crystal; space group; system; functional; remark; result; lab value
ordered In₀.₂₅Ga₀.₂₅Al₀.₅N; P4̄2m, No. 111; +2.25% shear strain between [110] and [001]; r²SCAN+D3(BJ); -; "hole eff. mass (directional harmonic avg.) 0.532 m_0; E_strained − E_unstrained 2.636 meV/atom; tangential stress 3.205 GPa"; -
VW; I4₁/amd, No. 141; -4.5% biaxial strain in the (001) plane; DFT (PBEsol); -; mean atomic volume 13.7 Å3/atom; -
zinc-blende gallium monoarsenide; F4̄3m, No. 216; -1% biaxial strain in the (001) plane; DFT (PBEsol); -; calculated smallest direct gap 0.425 eV; unstrained GaAs (sphalerite, F-43m): band gap 1.43 eV (at Γ)
ordered Hf₀.₅Zr₀.₂₅Ti₀.₂₅O₂; P2, No. 3; -; HSE06 hybrid DFT; -; calculated smallest direct gap 4.621 eV; -
ScYN₂; P3m1, No. 156; -; mBJ; -; hole eff. mass (directional harmonic avg.) 0.537 m_0; -
ordered PbSe₀.₂Te₀.₈; R3̄m, No. 166; -4.5% uniaxial strain along [11-20]; DFT (PBEsol); doubtful: the gap is so narrow that the bands may be crossed or inverted; calculated E_g 0.08 eV; -
Sc₂InY₂N₅; Immm, No. 71; at 6 GPa; DFT (PBEsol); -; mean atomic volume 12.4 Å3/atom; -
Cu₂Ti₃TeP₆O₂₄; R3, No. 146; +3% biaxial strain in the (0001) plane; r2SCAN meta-GGA; -; "cell parameter a 8.923 angstrom; c-axis lattice parameter 20.48 angstrom; mass per unit volume 3.415 g/cm^3; average nearest-neighbor distance 1.627 angstrom; shortest center-to-vertex distance in the Cu coordination polyhedron 2.224 angstrom; maximum first-shell Cu–neighbour separation r_max 2.393 angstrom"; -